Calculated properties

HSE06 on r2SCAN geometries gives a Ga atom (with a share of the trapped electrons; neighbours O at 1.85, 1.98, 2.02 and 2.20 Å; nearest metal In at 2.74 Å; 1.72 Å from the defect) at an O vacancy (charge 0; the missing O was bonded to 1 In, 2 Ga and 1 Zn; nearest metals In at 1.2 Å, Ga at 1.7 Å, Ga at 2.3 Å, Zn at 2.6 Å and In at 3.6 Å) in amorphous InGaZnO4 (cooled at 270 K/ps) (remark: such values missed their lab check; a learned potential made the glass) a C_Q (e²qQ/h) of ⁷¹Ga of -20.8 MHz and a ηQ of 0.22.